Q: What does DFT (PBE) give for PbVCO (P3m1) (+2.25% shear strain between [1-100] and [0001]) (remark: doubtful: it includes the strain energy of another functional's geometry)?
A: The energy relative to the unstrained cell is 0.291 meV/atom.

Task: estimate the revPBE+D3(BJ) result for SrSn2As2 (R-3m) (+1.6% biaxial strain in the (0001) plane, other dimensions held).
Answer: energy relative to the unstrained cell 5.548 meV/atom and mean in-plane stress, positive in tension 1.996 GPa

Task: estimate the RPBE result for a two-dimensional (2D) nanosheet of Ga2SeS.
Answer: calculated smallest direct gap 1.980 eV

Q: What does DFT (PBE) give for cubic ZrO2 (Fm-3m)?
A: The lowest optical phonon at the zone centre (negative if imaginary) is 221.5 cm⁻¹.